Task: estimate the r²SCAN+rVV10 result for the Rh(111)/double-layer graphene coincidence interface containing P (area per solute 0.81 nm², commensurate at 13:16 surface cells, twist angle of 13.9°, in-plane strains of -1.6% and -1.6% in the graphene) (remark: not checked against measurements; an idealized interface, with no sites tried inside the graphene; the host has moments that may be an artifact).
Answer: free-surface segregation energy from a substitutional site in bulk Rh (negative if bound) (solute on the graphene fracture surface) 3.78 eV